With r2SCAN meta-GGA, we obtain for neutral Ag_Al in AlAg2Ca5 (Fmmm, orthorhombic) (32-atom host supercell) a mean radial displacement of the defect's first coordination shell (positive outward) of 0.001 Å and a maximum host-atom displacement Δr_max of 0.093 Å. Calculations on neutral v_Ru in PtRhRuNb (Pmmm, orthorhombic) (32-atom host supercell) with r2SCAN meta-GGA yield a mean radial displacement of the defect's first coordination shell (positive outward) of -0.009 Å and a maximum host-atom displacement Δr_max of 0.041 Å. With r2SCAN meta-GGA, we obtain for neutral v_N (next to 4 Sc) in Sc2CaSiN4 (Cmcm, orthorhombic) (48-atom host supercell) a mean radial displacement of the defect's first coordination shell (positive outward) of 0.075 Å and a maximum host-atom displacement Δr_max of 0.167 Å. With DFT (PBEsol), we obtain for neutral v_Al in Al2Au4Mn (I4/mmm, tetragonal) (28-atom host supercell) a mean radial displacement of the defect's first coordination shell (positive outward) of -0.038 Å and a maximum host-atom displacement Δr_max of 0.053 Å. Calculations on neutral Mg_Rh in AuRhMg2 (P4/mmm, tetragonal) (32-atom host supercell) with r2SCAN meta-GGA yield a mean radial displacement of the defect's first coordination shell (positive outward) of 0.047 Å and a maximum host-atom displacement Δr_max of 0.117 Å. Calculations on neutral v_Cu (site 2 of 2) in Cu3Ba2O5 (Cmmm, orthorhombic) (50-atom host supercell) with r2SCAN meta-GGA yield a mean radial displacement of the defect's first coordination shell (positive outward) of 0.211 Å and a maximum host-atom displacement Δr_max of 0.261 Å. With r2SCAN meta-GGA, we obtain for neutral In_Zn in ZnInScSe3 (Cmcm, orthorhombic) (36-atom host supercell) a mean radial displacement of the defect's first coordination shell (positive outward) of 0.135 Å and a maximum host-atom displacement Δr_max of 0.209 Å. Calculations on neutral Ga_Sc (site 1 of 2) in GaIn3Sc2N6 (P3m1, trigonal) (36-atom host supercell) with HSE06 hybrid DFT yield a mean radial displacement of the defect's first coordination shell (positive outward) of -0.057 Å and a maximum host-atom displacement Δr_max of 0.078 Å. Calculations on neutral v_S (site 2 of 3) in ordered ZnS0.5Se0.5 (Cm, monoclinic) (36-atom host supercell) with HSE06 hybrid DFT yield a mean radial displacement of the defect's first coordination shell (positive outward) of -0.197 Å and a maximum host-atom displacement Δr_max of 0.596 Å. With r2SCAN meta-GGA, we obtain for a neutral Al vacancy (site 1 of 2) in In2GaAlSb4 (Pm) (32-atom cell) a mean radial displacement of the defect's first coordination shell (positive outward) of -0.186 Å and a maximum host-atom displacement Δr_max of 0.528 Å. With r2SCAN meta-GGA, we obtain for a neutral Cu-on-Al antisite (8-fold site) in Co3CuAl4 (P4/mmm) (32-atom cell) a mean radial displacement of the defect's first coordination shell (positive outward) of 0.008 Å and a maximum host-atom displacement Δr_max of 0.047 Å. Calculations on neutral v_S (next to 3 In and 1 Sn) in In4SnMnS8 (R3m, rhombohedral) (28-atom host supercell) with DFT (PBEsol) (remark: not the ground state) yield a mean radial displacement of the defect's first coordination shell (positive outward) of 0.056 Å and a maximum host-atom displacement Δr_max of 1.228 Å. With r2SCAN+D3(BJ), we obtain for neutral S_N (site 2 of 3) in VS2N3Br2 (P-1, triclinic) (32-atom host supercell) a mean radial displacement of the defect's first coordination shell (positive outward) of 0.313 Å and a maximum host-atom displacement Δr_max of 0.562 Å. Calculations on neutral v_S (site 1 of 6) in Zn4CdMgS6 (P3m1, trigonal) (36-atom host supercell) with HSE06 hybrid DFT yield a mean radial displacement of the defect's first coordination shell (positive outward) of -0.068 Å and a maximum host-atom displacement Δr_max of 0.734 Å. With r2SCAN meta-GGA, we obtain for a neutral Cu vacancy in CaCuO2 (Cmcm) (32-atom cell) a mean radial displacement of the defect's first coordination shell (positive outward) of 0.148 Å and a maximum host-atom displacement Δr_max of 0.186 Å. With DFT (PBEsol), we obtain for neutral Li_Sb in Rb2Li4SbBi (Pmm2, orthorhombic) (32-atom host supercell) a mean radial displacement of the defect's first coordination shell (positive outward) of 0.076 Å and a maximum host-atom displacement Δr_max of 0.224 Å.